Formula	System	Functional	Remark	Stable charge with the Fermi level at the VBM of ZnO [e]	Stable charge with the Fermi level at the CBM of ZnO [e]
vacant oxygen site near the boundary between (11-20)-oriented ZnO and its amorphous Al2O3 overlayer	interface 2, 2.4 Å into ZnO, 4×Zn coordination	TASK	one site in one model; shallow levels aren't counted	2	0.00